Compound	Space group	System	Method	Remark	Result
Ni5Ba6O15	R32, No. 155	oxygen 1s core state	r2SCAN+U	-	binding energy below the valence band edge 528.01 eV
GaNaK2As2	Ibam, No. 72	-	r2SCAN+rVV10	-	mean on-site force constant Φ_ii of K 28 N/m; mean on-site force constant Φ_ii of Na 47 N/m; mean on-site force constant Φ_ii of Ga 111 N/m; mean on-site force constant Φ_ii of As 90 N/m
DyTlS2	R-3m, No. 166	-	r2SCAN+rVV10	-	rms atomic displacement of thallium per Cartesian direction at 298 K 0.147 Å; rms atomic displacement of dysprosium per Cartesian direction at 298 K 0.088 Å; rms atomic displacement of sulfur per Cartesian direction at 298 K 0.094 Å
Ag2F5	P-1, No. 2	300 K	r2SCAN	-	median group velocity v_g of the heat carriers in the direction of maximum thermal conductivity 1.4 km s⁻¹; median phonon lifetime (heat-carrying modes, κ_max direction) 2.0 ps
antimony selenide	R-3c, No. 167	hole-type charge carriers	r2SCAN + SOC	The undoped crystal's own electrons and holes change the coefficient by 10 μV/K or more up to 10¹⁸ per cm³ at 300 K, up to 10¹⁹ at 600 K and up to 10²⁰ at 900 K, and the second set's often at heavier doping and lower temperature too. Those values, of which some even have their sign reversed, hang on the gap, and on giving electrons and holes the same relaxation time. r2SCAN usually makes a gap too narrow. HSE06 gives these bands a gap of 0.30 eV	Seebeck coefficient (1e+18 cm⁻³ doping, 900 K) -32 uV/K; Seebeck coefficient (1e+19 cm⁻³ doping, 900 K) -8 uV/K; Seebeck coefficient (1e+20 cm⁻³ doping, 900 K) 86 uV/K
SnSe3	P21/m, No. 11	n-type conduction	r2SCAN + SOC	The undoped crystal's own electrons and holes change the coefficient by 10 μV/K or more up to 10²¹ per cm³ at 300 K, up to 10²¹ at 600 K and up to 10²¹ at 900 K, and the second set's often at heavier doping and lower temperature too. Those values, of which some even have their sign reversed, hang on the overlap, and on giving electrons and holes the same relaxation time. r2SCAN can close a real gap. HSE06 gives these bands no gap	maximum PF/τ at 300 K 5.5 ×10¹⁰ W/(m K² s); maximum PF/τ at 600 K 11 ×10¹⁰ W/(m K² s); maximum PF/τ at 900 K 8.4 ×10¹⁰ W/(m K² s)
AgLaSrS3	Pnma, No. 62	-	r2SCAN+rVV10	-	phonon cutoff frequency 290 cm-1; phonon band centre 159 cm-1; Debye temp. (from avg. phonon frequency) 304 K; widest phononic band gap 12 cm-1; zero-point energy correction 29.5 meV atom⁻¹; c_V(298 K) 0.328 J/(g K)
Fe2NiSi	F-43m	-	r2SCAN	-	iron phonon band centre 237 cm-1; nickel phonon band centre 199 cm-1; silicon phonon band centre 294 cm-1